DFT results

GdAgSi in P-62m; DFT (r2SCAN); volume dependence of the magnetic moment, ∂ln m/∂ln V: 0.00; bulk modulus B: 90.1 GPa
Ti3NbSn2 in Cmmm; DFT (r2SCAN); volume dependence of the magnetic moment, ∂ln m/∂ln V: 4.94; bulk modulus B: 124 GPa